diamond cubic silicon, H_i-Fe_i associate, charge 0, spin 3/2, about Cs symmetry, nucleus: Si with 4 Si at 2.34 to 2.35 Å, 4.83 Å from the atom with the most spin
functional: r²SCAN on HSE06 geometries
remark: the isotropic part lacks core polarization
²⁹Si Fermi contact term: -12.3 MHz
axial spin-dipolar term b of the ²⁹Si A-tensor (A∥ = a_iso + 2b): -1.95 MHz